{"compound": "W6MoN7", "space_group": "P-6m2, hexagonal", "system": "(11-20) biaxial strain, ε = +3%", "method": "r2SCAN meta-GGA", "computed energy band gap [eV]": 0.00}
{"compound": "Li4PbSe2I2", "space_group": "P4/mmm, tetragonal", "system": "+3.6% uniaxial deformation along [100]", "method": "DFT (PBE)", "remark": "doubtful", "direction-averaged optical dielectric constant": 5.637, "directionally averaged long-wavelength refractive index": 2.374}